rhombohedral Sc<sub>8</sub>CN<sub>3</sub>S<sub>3</sub> (space group R-3m, No. 166), neutral S antisite on the C site (SC), 60-atom supercell by GGA-PBEsol → density of states within about 0.4 eV of the Fermi energy 0.349 states/eV per atom
inverse spinel Co<sub>2</sub>NiO<sub>4</sub> (space group Imma, No. 74), neutral Co antisite on the Ni site (CoNi), 28-atom supercell by GGA-PBEsol (remark: doubtful) → density of states within about 0.4 eV of the Fermi energy 0.533 states/eV per atom, spin polarization ratio near the Fermi energy -58.04 %, cell spin magnetic moment 9 μ_B, maximum site-projected spin moment 2.226 μ_B
monoclinic Al<sub>5</sub>P<sub>2</sub>As<sub>3</sub> (space group C2, No. 5), (100) surface plane, 8.8 Å thick film by vdW-DF-cx → ionization potential 5.0 eV
LiAgGa2Se4 (space group I-4), neutral Ga vacancy (site 2 of 2), 32-atom cell, from the pure elements by PET-OMat-S (machine-learned potential) → defect formation energy 3.9 eV
trigonal ZnCd<sub>5</sub>S<sub>4</sub>Te<sub>2</sub> (space group P3m1, No. 156), Br dopant on a Te site (BrTe) (site 2 of 2), substitution level 1/8 by optB88-vdW (remark: doubtful: it includes the strain energy of another functional's geometry) → ΔE<sub>sub</sub> -0.5 eV
YAu4 (space group C2/m) by r2SCAN+SOC (remark: doubtful: it includes the strain energy of another functional's geometry) → heat of formation -0.6 eV atom⁻¹
hexagonal Ga<sub>2</sub>Au<sub>3</sub>Ba (space group P6/mmm, No. 191), neutral Ga antisite on the Ba site (GaBa), 36-site supercell, all Δμ = 0 relative to the elemental phases by PET-OMat-S (machine-learned potential) → defect formation energy 2.0 eV
rhombohedral AuRbF<sub>6</sub> (space group R-3, No. 148) by HSEsol → computed max. energy gap near E<sub>F</sub> 4.500 eV, computed occupied-unoccupied gap 4.500 eV
monoclinic Al<sub>11</sub>PdLa (space group C2/m, No. 12), Co dopant on a Pd site (CoPd), substitution level 1/4 by r²SCAN → density of states within about 0.4 eV of the Fermi energy 0.415 states/eV per atom
monoclinic CsO<sub>3</sub> (space group P2<sub>1</sub>/c, No. 14), (001) surface plane, 7.7 Å thick film by GGA-PBEsol (remark: doubtful: the cells may differ in a second way, such as a distortion that only some of them made, so their differences needn't come from the stated change) → ionization potential 4.0 eV
tetragonal Nb<sub>4</sub>Ta<sub>3</sub> (space group I4/mmm, No. 139) by r²SCAN → cell parameter a 3.303 Å, lattice parameter c 23.12 Å, density ρ 12.04 g cm⁻³, mean distance to the closest neighbouring atom 2.857 Å, shortest interatomic contact 2.850 Å
tetragonal BaGeAs<sub>2</sub> (space group I-42d, No. 122) by r²SCAN → cell volume per atom 28 Å³/atom
tetragonal GaNb<sub>4</sub>Ge (space group P4/mcc, No. 124), (101) surface plane, 8.0 Å thick film by vdW-DF2 (remark: doubtful: it includes the strain energy of another functional's geometry) → surface formation energy 1.6 J/m²
trigonal Al<sub>3</sub>CuNi (space group P3m1, No. 156) by MACE-MPA-0 (machine-learned potential) → arithmetic mean of the Voigt and Reuss shear moduli 77.48 GPa, E<sub>Hill</sub> 194.0 GPa, elastic stiffness c11 225.3 GPa, elastic stiffness c12 82.68 GPa, elastic stiffness c13 67.85 GPa, elastic stiffness c33 288.3 GPa
rhombohedral GaCr<sub>3</sub>N (space group R-3m, No. 166), Hg dopant on a Ga site (HgGa), substitution level 1/7 by HSE → density of states within about 0.4 eV of the Fermi energy 0.591 states/eV per atom
orthorhombic RuLiO<sub>3</sub> (space group Pnma, No. 62), (001) surface plane, 10.0 Å thick film by HSEsol (remark: doubtful) → computed minimum vertical band gap 0.443 eV
beta-MoB (space group Cmcm), (100) surface, 7.8 Å film by r²SCAN → surface formation energy 3.9 J/m²
cubic PtAs<sub>2</sub> (space group Pa-3, No. 205) by r²SCAN → hole effective mass (harmonic mean over directions) 0.200 m_e
trigonal Cu<sub>2</sub>YLiP<sub>2</sub> (space group P-3m1, No. 164), (10-10) surface plane, 10.2 Å thick film by GGA-PBEsol → surface formation energy 1.7 J/m²
Cs2SrZn2Se4 (space group C2/m), (010) surface, 8.4 Å film by GGA-PBEsol → ionization potential 4.0 eV
Zr5Ga2Sb (space group Fmmm) by optB88-vdW → density of states within about 0.4 eV of the Fermi energy 1.161 states/eV per atom
monoclinic SrSbO<sub>2</sub>Cl (space group P2<sub>1</sub>/m, No. 11), (010) surface plane, 12.5 Å thick film by HSE → surface formation energy 0.4 J/m²
orthorhombic Cu<sub>2</sub>MgSiS<sub>4</sub> (space group Pmn2<sub>1</sub>, No. 31), Sb dopant on a Si site (SbSi), substitution level 1/4 by optPBE-vdW → cell spin magnetic moment 0.986 μ_B, maximum site-projected spin moment 0.122 μ_B
trigonal Sn<sub>3</sub>ZrS<sub>5</sub>Te<sub>3</sub> (space group P3m1, No. 156), I dopant on a S site (IS) (site 1 of 5), substitution level 1/15 by r2SCAN+D3(BJ) → density of states within about 0.4 eV of the Fermi energy 0.232 states/eV per atom
trigonal Au<sub>2</sub>Ca<sub>2</sub>PSb (space group P3m1, No. 156), (11-20) surface plane, 8.9 Å thick film by GGA-PBEsol → CBM depth below vacuum 3.3 eV
orthorhombic PbBaO<sub>2</sub> (space group Pmc2<sub>1</sub>, No. 26) by rSCAN (remark: doubtful: it includes the strain energy of another functional's geometry) → formation energy referenced to the Pbcm phases of PbO and BaO -41.98 meV atom⁻¹
tetragonal AlNbHf<sub>2</sub> (space group P4/mmm, No. 123), neutral Al antisite on the Hf site (AlHf), 32-site supercell, all Δμ = 0 relative to the elemental phases by r²SCAN → defect formation energy -0.6 eV
trigonal Hg<sub>8</sub>N<sub>4</sub>I<sub>3</sub>Cl (space group P-3m1, No. 164) by GGA-PBEsol → hole effective mass (harmonic mean over directions) 0.577 m_e, arithmetic mean of the Voigt and Reuss shear moduli 12.40 GPa, E<sub>Hill</sub> 34.69 GPa, highest zone-center phonon frequency of the computed cell 677.1 1/cm, ν<sub>H</sub> 0.399, longitudinal wave velocity of the polycrystalline aggregate 3.059 km/s
Nb4NiP (space group P4/mcc), (101) surface, 5.8 Å film by GGA-PBEsol → electron work function 4.1 eV
NaFeAlH6 (space group P312), neutral O interstitial, 72-atom cell by LDA (remark: doubtful: the cell's symmetry or starting geometry may have kept it from a lower structure) → maximum site-projected spin moment 0.372 μ_B
trigonal Sn<sub>6</sub>CuAu<sub>2</sub>Ni<sub>3</sub> (space group P-3m1, No. 164) by OFR2 → density of states within about 0.4 eV of the Fermi energy 0.437 states/eV per atom
cubic CuMoTiZr (space group F-43m, No. 216), neutral Ti antisite on the Mo site (TiMo), 32-atom supercell by r²SCAN → mean outward NN displacement Δr around the defect 0.049 Å, max. displacement of host atoms 0.085 Å